compound & symmetry & method & remark & result \\
\hline
Ba$_{8}$SrMg$_{2}$ & No. 12 & r2SCAN & - & ρλ figure of merit along the worst transport axis 68.2 ×10⁻¹⁶ Ω m²; transport spin polarization 3 % \\
Sc$_{2}$IrAgGa$_{4}$ & No. 38 & r2SCAN & metallic, and in good metals electrons carry most of the heat & B/G ratio 2.22; speed of sound (longitudinal) 4.82 km/s; transverse elastic wave velocity v$_{t}$ 2.56 km/s; average elastic wave velocity v$_{m}$ 2.86 km/s; Debye temperature 331 K; κ$_{min}$ 0.84 W m⁻¹ K⁻¹ \\